We ran r2SCAN+rVV10 on Na$_5$KO$_3$ (space group P3m1) and found that its mass density is 2.44 g cm⁻³, its energy relative to the most stable decomposition products is 38 meV atom⁻¹ and its atomisation energy per atom is 3.00 eV per atom.
We ran r²SCAN on Y2NbReN6 (space group R3) and found that its mass density is 7.22 g cm⁻³ and its atomisation energy per atom is 6.21 eV per atom.
When Mn$_3$Cu$_2$Ca$_3$O$_{12}$ (space group P1) is calculated with r2SCAN+U, the mass density is 4.31 g cm⁻³ and the energy relative to the most stable decomposition products is 91 meV atom⁻¹.
We ran r²SCAN on full-Heusler BiAuSr$_2$ and found that its mass density is 7.63 g cm⁻³ and its atomisation energy per atom is 3.30 eV per atom.
We ran PBE on TlSmS2 (space group R-3m) and found that its mass density is 6.27 g cm⁻³ and its energy relative to the most stable decomposition products is -47 meV atom⁻¹.
We ran r2SCAN+U on Ni$_2$NaO$_4$ (space group P2$_1$/m) and found that its mass density is 4.42 g cm⁻³ and its energy relative to the most stable decomposition products is -12 meV atom⁻¹.
When Mn$_5$Li$_4$O$_{10}$ (space group C2/m) is calculated with r2SCAN+U, the mass density is 4.29 g cm⁻³, the energy relative to the most stable decomposition products is 74 meV atom⁻¹ and the density of states at the Fermi level is 0.16 per eV per atom.
When Mn2Fe2N (space group P4/mmm) is calculated with r²SCAN, the mass density is 6.67 g cm⁻³, the energy relative to the most stable decomposition products is 106 meV atom⁻¹, the atomisation energy per atom is 4.31 eV per atom and the density of states at the Fermi level is 0.41 per eV per atom.
We ran r2SCAN+rVV10 on InGaSe3 (space group R3m) and found that its mass density is 5.55 g cm⁻³, its energy relative to the most stable decomposition products is 20 meV atom⁻¹ and its atomisation energy per atom is 3.43 eV per atom.
When Mn$_2$SrKSb$_4$ (space group P4mm) is calculated with PBE, the mass density is 5.07 g cm⁻³, the energy relative to the most stable decomposition products is 35 meV atom⁻¹, the atomisation energy per atom is 2.97 eV per atom and the density of states at the Fermi level is 0.29 per eV per atom.
We ran r²SCAN on MnNiNa$_2$O$_4$ (space group Imma) and found that its mass density is 4.72 g cm⁻³ and its atomisation energy per atom is 4.46 eV per atom.
In experiments on SnFeCu2S4 (I-42m), the density is 4.4 g/cm³ (stannite). When SnFeCu$_2$S$_4$ (space group I$\bar{4}$2m) is calculated with PBE, the mass density is 4.45 g cm⁻³, the energy relative to the most stable decomposition products is 49 meV atom⁻¹, the atomisation energy per atom is 3.77 eV per atom and the density of states at the Fermi level is 0.11 per eV per atom.
We ran PBE on Co$_4$LaSi$_4$ (space group I4/m) and found that its mass density is 6.24 g cm⁻³, its atomisation energy per atom is 5.33 eV per atom and its density of states at the Fermi level is 0.57 per eV per atom.
When NiMg$_2$O$_3$ (space group P3$_1$12) is calculated with r2SCAN+U, the mass density is 4.65 g cm⁻³ and the energy relative to the most stable decomposition products is 3 meV atom⁻¹.
When TaCBr (space group P3m1) is calculated with r2SCAN+rVV10, the mass density is 8.02 g cm⁻³, the energy relative to the most stable decomposition products is 630 meV atom⁻¹ and the atomisation energy per atom is 6.02 eV per atom.
When VInCl$_2$F$_2$ (space group P4/mmm) is calculated with r2SCAN+U, the mass density is 3.64 g cm⁻³ and the energy relative to the most stable decomposition products is 65 meV atom⁻¹.
We ran r2SCAN+U on Li2CoBO4 (space group I-4) and found that its mass density is 3.41 g cm⁻³ and its energy relative to the most stable decomposition products is 107 meV atom⁻¹.
When ZnCu$_2$O$_3$ (space group I$\bar{4}$m2) is calculated with r²SCAN, the mass density is 5.94 g cm⁻³ and the energy relative to the most stable decomposition products is 38 meV atom⁻¹.
When Na2Ga2O(BO3)2 (space group P-31c) is calculated with r²SCAN, the mass density is 3.33 g cm⁻³, the energy relative to the most stable decomposition products is 30 meV atom⁻¹ and the atomisation energy per atom is 5.37 eV per atom.
We ran r²SCAN on HfFe$_2$N$_3$ (space group R3m) and found that its mass density is 8.10 g cm⁻³, its atomisation energy per atom is 5.76 eV per atom and its density of states at the Fermi level is 0.319 per eV per atom.
When K$_3$SbS$_4$ (space group I$\bar{4}$3m) is calculated with r²SCAN, the mass density is 2.62 g cm⁻³, the energy relative to the most stable decomposition products is 7 meV atom⁻¹ and the atomisation energy per atom is 3.18 eV per atom.
Experimentally, ReK2Br6 (J1_1 type, Fm-3m) has a density of 4.4 g/cm³ (X-ray density). We ran r2SCAN+rVV10 on ReK$_2$Br$_6$ (space group I4/m) and found that its mass density is 4.54 g cm⁻³, its energy relative to the most stable decomposition products is -81 meV atom⁻¹ and its atomisation energy per atom is 3.26 eV per atom.
We ran r²SCAN on Tl$_2$Pt (space group I4/mcm) and found that its mass density is 14.80 g cm⁻³, its energy relative to the most stable decomposition products is 20 meV atom⁻¹, its atomisation energy per atom is 3.39 eV per atom and its density of states at the Fermi level is 0.36 per eV per atom.
We ran r²SCAN on MnLiTe$_2$ (space group P$\bar{3}$m1) and found that its mass density is 5.48 g cm⁻³, its atomisation energy per atom is 3.05 eV per atom and its density of states at the Fermi level is 0.399 per eV per atom.
We ran PBE on InTi$_3$B$_4$ (space group P$\bar{6}$m2) and found that its mass density is 5.53 g cm⁻³, its energy relative to the most stable decomposition products is 7 meV atom⁻¹, its atomisation energy per atom is 6.25 eV per atom and its density of states at the Fermi level is 0.29 per eV per atom.
We ran r2SCAN+U on Fe$_3$Li$_4$O$_7$ (space group C2/m) and found that its mass density is 4.26 g cm⁻³.
We ran r²SCAN on VCuCsSe$_3$ (space group Cmc2$_1$) and found that its mass density is 5.08 g cm⁻³ and its atomisation energy per atom is 3.72 eV per atom.
When RbK3Cl5 (space group C2/m) is calculated with r2SCAN+rVV10, the mass density is 2.00 g cm⁻³, the energy relative to the most stable decomposition products is 43 meV atom⁻¹ and the atomisation energy per atom is 3.15 eV per atom.
We ran HSEsol on In$_2$HgPbSe$_4$ (space group I422) and found that its mass density is 7.50 g cm⁻³.
When VP$_2$O$_7$ (space group P2$_1$) is calculated with PBE+U, the mass density is 2.85 g cm⁻³.
We ran r²SCAN on Cu$_2$RaS$_2$ (space group Fmmm) and found that its mass density is 6.05 g cm⁻³, its energy relative to the most stable decomposition products is 73 meV atom⁻¹ and its atomisation energy per atom is 4.05 eV per atom.
When K5As2O4(N3)3 (space group P1) is calculated with LDA, the mass density is 2.74 g cm⁻³.